DFT results

a free-standing Hf₀.₅Zr₀.₅O₂ slab (parent phase: monoclinic P21/c, orientation: (1̄11), cation layers: 6) (Hf and Zr in alternate planes, bare, doped with 2 La for Hf and 1 O vacancy per 44 Å² cell, dopants in the second cation layer) was studied in LDA on r²SCAN+rVV10 geometries (remark: not checked against measurements; includes a move of the O vacancy to the surface), where its La doping energy ΔE with uptake of La₂O₃ (hexagonal) and release of HfO₂ (monoclinic) equals 0.360 eV per La and its ΔE_vac(doped) − ΔE_vac(undoped) with ΔE_vac taken as dopant-side face minus far face equals -0.06 eV.

a free-standing (001) film of 6 cation layers cut from monoclinic (P21/c) HfO2 (2×1 cell, bare, doped with 1 La for Hf and 1 interstitial H per 53 Å² cell, dopants in the outermost cation layer) was studied in PBEsol on r²SCAN+rVV10 geometries (remark: not checked against measurements), where its solution energy relative to hexagonal La₂O₃, H₂O and monoclinic HfO₂ equals -2.334 eV per La and its ΔE_vac(doped) − ΔE_vac(undoped) with ΔE_vac taken as dopant-side face minus far face equals -1.06 eV.